Calculated properties

crystal  space group  case  theory  cell volume per atom [Å³ per atom]
Cu$_{2}$SiS$_{3}$  Cmc2$_{1}$  -  r2SCAN-L  17.5
WPt$_{5}$  P$\bar{6}$2m  under 1.5 GPa  LDA  14.6